Calculated properties

Formula  Space group  Case  Functional  Result
Sr<sub>3</sub>Au<sub>6</sub>Sn<sub>2</sub>Si  P-3m1, No. 164  recoil-free γ-ray resonance absorption by gold-197  r2SCAN meta-GGA  Au quadrupole splitting -3.31 mm/s; electric field gradient V<sub>zz</sub> at Au -31.0 ×10²¹ V/m²; η<sub>Q</sub>(Au) 0.20
Ag<sub>2</sub>Au<sub>2</sub>Sn  P4/mbm, No. 127  -  r2SCAN meta-GGA  electric field gradient V<sub>zz</sub> at Au -7.75 ×10²¹ V/m²; η<sub>Q</sub>(Au) 0.82; absolute value of the nuclear quadrupole coupling constant of gold 102 MHz; Au NQR frequency ν<sub>NQR</sub> (highest line) 56.7 MHz